Computed values

[HSE06] ordered Mg0.25Zn0.75Se0.5Te0.5 (Cm, monoclinic): mean atomic volume = 27.0 Å3/atom
[PBEsol] ordered SrSi1.5Ge0.5O5 (P-1, triclinic): static dielectric constant κ = 11.6
[PBEsol] WNi4 (I4/m), +2.4% uniaxial strain along [110]: lowest zone-center optical phonon frequency (negative if imaginary) = 177.2 cm⁻¹
[vdW-DF-C09] Fe-Ir compound Fe5Ir (C2/m, monoclinic): net magnetization = 2.23 Bohr magnetons per atom